DFT results

Cs2NaMnF6 (I4/mmm)
functional: r2SCAN+U
mean Bader basin volume (Cs): 30.7 Å³
mean Bader basin volume (Na): 8.8 Å³
mean Bader basin volume (Mn): 7.6 Å³
mean Bader basin volume (F): 14.7 Å³